formula	space group	functional	remark	result
In2GaAlN4	Pm	DFT (PBEsol)	-	mean separation ⟨d⟩ between gallium and its 4 closest neighbors 1.957 Å; mean separation ⟨d⟩ between indium and its 4 closest neighbors 2.149 Å
monoclinic AlGaCO	Pm, No. 6	PBE+D3(BJ)	-	mean separation ⟨d⟩ between gallium and its 4 closest neighbors 2.042 Å; mean separation ⟨d⟩ between aluminum and its 4 closest neighbors 1.937 Å
monoclinic In3Ga2N5	Cm, No. 8	DFT (PBEsol)	-	mean separation ⟨d⟩ between gallium and its 4 closest neighbors 1.973 Å
monoclinic In2Ga3As5	C2, No. 5	DFT (PBEsol)	-	mean separation ⟨d⟩ between gallium and its 4 closest neighbors 2.461 Å
ZnInGaTe4	C2	DFT (PBEsol)	-	mean separation ⟨d⟩ between gallium and its 4 closest neighbors 2.641 Å
monoclinic In3AlGa2N6	Cm, No. 8	DFT (PBEsol)	-	mean separation ⟨d⟩ between gallium and its 4 closest neighbors 1.974 Å; mean separation ⟨d⟩ between aluminum and its 4 closest neighbors 1.947 Å
monoclinic In3Al2GaP2As4	C2, No. 5	DFT (PBE)	-	mean separation ⟨d⟩ between gallium and its 4 closest neighbors 2.471 Å; mean separation ⟨d⟩ between aluminum and its 4 closest neighbors 2.476 Å
monoclinic AlGa3O6	Cm, No. 8	DFT (PBE)	-	mean separation ⟨d⟩ between gallium and its 4 closest neighbors 1.905 Å; mean separation ⟨d⟩ between aluminum and its 4 closest neighbors 1.916 Å
monoclinic In5Ga3Te8	C2, No. 5	DFT (r2SCAN)	-	mean separation ⟨d⟩ between gallium and its 4 closest neighbors 2.829 Å
monoclinic In2AlGa2As4Sb	Cm, No. 8	DFT (r2SCAN)	-	mean separation ⟨d⟩ between gallium and its 4 closest neighbors 2.513 Å; mean separation ⟨d⟩ between aluminum and its 4 closest neighbors 2.527 Å
monoclinic InGaAl4N6	Cm, No. 8	DFT (PBEsol)	-	mean separation ⟨d⟩ between gallium and its 4 closest neighbors 1.973 Å; mean separation ⟨d⟩ between indium and its 4 closest neighbors 2.107 Å
In2AlGa3As6	C2	DFT (PBEsol)	-	mean separation ⟨d⟩ between gallium and its 4 closest neighbors 2.469 Å; mean separation ⟨d⟩ between aluminum and its 4 closest neighbors 2.469 Å
monoclinic LuAlGa2O6	Cm, No. 8	DFT (PBEsol)	-	mean separation ⟨d⟩ between gallium and its 4 closest neighbors 1.869 Å; mean separation ⟨d⟩ between lutetium and its 4 closest neighbors 2.184 Å
CsGaS2-mC16	C2/c, No. 15	DFT (r2SCAN)	-	mean separation ⟨d⟩ between gallium and its 4 closest neighbors 2.288 Å
monoclinic In2GaBAlSb5	C2, No. 5	DFT (r2SCAN)	-	mean separation ⟨d⟩ between gallium and its 4 closest neighbors 2.702 Å; mean separation ⟨d⟩ between boron and its 4 closest neighbors 2.350 Å
orthorhombic CdInGaSe4	P222, No. 16	DFT (PBEsol)	-	mean separation ⟨d⟩ between gallium and its 4 closest neighbors 2.433 Å
monoclinic InGaAl2S6	Cm, No. 8	DFT (PBEsol)	doubtful	mean separation ⟨d⟩ between gallium and its 4 closest neighbors 2.304 Å
monoclinic InGaP2	Cm, No. 8	DFT (PBE)	-	mean separation ⟨d⟩ between gallium and its 4 closest neighbors 2.397 Å; mean separation ⟨d⟩ between indium and its 4 closest neighbors 2.569 Å
monoclinic In2GaB3Al2P8	Pm, No. 6	DFT (r2SCAN)	-	mean separation ⟨d⟩ between gallium and its 4 closest neighbors 2.331 Å; mean separation ⟨d⟩ between boron and its 4 closest neighbors 2.096 Å
monoclinic Al5Ga3As4Sb4	Pm, No. 6	DFT (r2SCAN)	-	mean separation ⟨d⟩ between gallium and its 4 closest neighbors 2.552 Å; mean separation ⟨d⟩ between aluminum and its 4 closest neighbors 2.579 Å
monoclinic InGaAl2O6	Cm, No. 8	DFT (PBEsol)	-	mean separation ⟨d⟩ between gallium and its 4 closest neighbors 1.845 Å; mean separation ⟨d⟩ between indium and its 4 closest neighbors 2.120 Å
monoclinic Al5GaP2As4	Cm, No. 8	DFT (PBEsol)	-	mean separation ⟨d⟩ between gallium and its 4 closest neighbors 2.419 Å; mean separation ⟨d⟩ between aluminum and its 4 closest neighbors 2.430 Å
monoclinic GaAlO3	C2/m	DFT-LDA	-	mean separation ⟨d⟩ between gallium and its 4 closest neighbors 1.830 Å
monoclinic Ga3Al4PAs6	Cm, No. 8	DFT (PBE)	-	mean separation ⟨d⟩ between gallium and its 4 closest neighbors 2.470 Å